Calculated properties

formula; case; theory; remark; ¹⁷O quadrupole coupling constant (C_Q) [MHz]
amorphous InGaZnO4 (a-InGaZnO4); O atom (bonded to 2 In and 2 Ga at 1.88 to 2.63 Å), pristine structure from quench run 7; r2SCAN with semicore states; "such values missed their lab check; a learned potential made the glass"; -2.97